cubic Ga4SbN3 (space group P-43m, No. 215); rSCAN (remark: doubtful); density of states within about 0.4 eV of the Fermi energy: 0.209 states/eV per atom
A15 Nb3In; AM05; density of states within about 0.4 eV of the Fermi energy: 1.358 states/eV per atom
Sc4SN3 (space group Pm-3m); DFT-LDA; density of states within about 0.4 eV of the Fermi energy: 0.151 states/eV per atom; highest Γ-point phonon frequency of the simulation cell: 586.8 1/cm
cubic ScPb3S4 (space group Pm-3m, No. 221); DFT (PBEsol) (remark: doubtful); density of states within about 0.4 eV of the Fermi energy: 0.461 states/eV per atom
BeZn2Cu3 (space group P-3m1); DFT (PBEsol); density of states within about 0.4 eV of the Fermi energy: 0.248 states/eV per atom; highest Γ-point phonon frequency of the simulation cell: 337.8 1/cm; mixing enthalpy with respect to Pm-3m BeCu and Pm-3m ZnCu: 50.18 meV per atom
AlB2-type LuB2 (space group P6/mmm); DFT (PBEsol); density of states within about 0.4 eV of the Fermi energy: 0.274 states/eV per atom; shear modulus (VRH average): 183.7 GPa; VRH-averaged elastic modulus E: 415.7 GPa; elastic stiffness c11: 448.3 GPa; elastic stiffness c12: 49.99 GPa; elastic stiffness c13: 84.33 GPa
V (space group Im-3m); DFT (PBEsol); density of states within about 0.4 eV of the Fermi energy: 1.632 states/eV per atom
LaSnPb2 (space group P4/mmm); DFT (PBE); density of states within about 0.4 eV of the Fermi energy: 0.619 states/eV per atom; shear modulus (VRH average): 21.77 GPa; VRH-averaged elastic modulus E: 57.00 GPa; highest Γ-point phonon frequency of the simulation cell: 119.7 1/cm; mixing enthalpy with respect to Pm-3m LaPb3 and Pm-3m LaSn3: 6.645 meV per atom; νH: 0.309